DFT results

| formula | symmetry | method | computed bandgap [eV] |
|---|---|---|---|
| Ag2CdSnSSe3 | Cm | r2SCAN+D3(BJ) | 0.24 |